{"compound": "ordered In0.5Ga0.5P0.5As0.5", "space_group": "Pmn21", "system": "(001) plane strained biaxially by +2%", "method": "PET-MAD-S 1.6+D3(BJ) (machine-learned potential)", "strain energy per atom [meV per atom]": 5.444, "average in-plane normal stress (+ tensile, − compressive) [GPa]": 1.800}
{"compound": "TiSiO4", "space_group": "C2", "system": "+1.5% biaxial strain in the (001) plane", "method": "DFT (PBE)", "strain energy per atom [meV per atom]": 4.324, "average in-plane normal stress (+ tensile, − compressive) [GPa]": 2.342}
{"compound": "cotunnite-type calcium hydride", "space_group": "Pnma", "system": "(010) plane strained biaxially by -2.4%", "method": "DFT (PBE)", "strain energy per atom [meV per atom]": 4.356, "average in-plane normal stress (+ tensile, − compressive) [GPa]": -2.470}
{"compound": "CaH2O2", "system": "sheet, +3% biaxial strain in its plane", "method": "DFT (PBE)", "strain energy per atom [meV per atom]": 6.637, "average in-plane stress (tensile positive) [N/m]": 1.674}
{"compound": "Ba2PbSnO6", "space_group": "P4/mmm", "system": "(001) plane strained biaxially by -1.5%", "method": "DFT (PBE)", "strain energy per atom [meV per atom]": 5.870, "average in-plane normal stress (+ tensile, − compressive) [GPa]": -3.973}
{"compound": "ordered W0.5Mo0.5S2", "system": "ultrathin sheet, +0.75% in-plane biaxial strain", "method": "Stillinger-Weber (force field)", "strain energy per atom [meV per atom]": 1.411, "average in-plane stress (tensile positive) [N/m]": 1.049}
{"compound": "aluminum orthophosphate", "space_group": "I-4", "system": "(001)-plane biaxial strain: -2.25%, cell clamped out of plane", "method": "DFT (PBEsol)", "strain energy per atom [meV per atom]": 1.928, "average in-plane normal stress (+ tensile, − compressive) [GPa]": -0.897}
{"compound": "ordered Sn0.5Si0.5O2", "space_group": "Cmmm", "system": "(001) plane strained biaxially by -0.75%", "method": "rev-vdW-DF2", "strain energy per atom [meV per atom]": 1.402, "average in-plane normal stress (+ tensile, − compressive) [GPa]": -2.947}
{"compound": "monoclinic CoGe", "space_group": "C2/m", "system": "+2.4% biaxial strain in the (001) plane, other dimensions held", "method": "DFT (LDA)", "remark": "doubtful", "strain energy per atom [meV per atom]": 18.11}
{"compound": "Ru2Co4NiPt", "space_group": "P2/m", "system": "(010) plane strained biaxially by +3%", "method": "MACE-MPA-0 (machine-learned potential)", "strain energy per atom [meV per atom]": 27.23, "average in-plane normal stress (+ tensile, − compressive) [GPa]": 11.06}
{"compound": "beta-silicon nitride", "system": "(11-20)-plane biaxial strain: +3%, cell clamped out of plane", "method": "DFT (PBEsol)", "remark": "doubtful", "strain energy per atom [meV per atom]": 32.10}
{"compound": "GaAlSb2", "space_group": "P-4m2", "system": "-2% biaxial strain in the (001) plane", "method": "RPBE", "strain energy per atom [meV per atom]": 6.312, "average in-plane normal stress (+ tensile, − compressive) [GPa]": -1.643}